First-principles data

compound	space group	system	method	remark	result
L21 GaCu2Sc	-	hafnium at the scandium position (Hf_Sc), substituted fraction x = 1/8	DFT-HSE06	-	ΔE_sub 0.3 eV
Sn3Sb2As	I4/mmm	(110) surface, 12.0 Å film	DFT-HSE06	doubtful	WF 4.6 eV
Cu8VNb3	C2/m	-	PET-OMat-S (machine-learned potential)	-	bulk modulus 155 GPa
Al3IrSc4	Pmmm	neutral iridium on the scandium site (Ir_Sc) (next to 4 Al, 4 Ir and 6 Sc), 32 atoms per supercell	DFT-r2SCAN	-	electronic density of states near the Fermi level (within about 0.4 eV) 0.417 states/eV per atom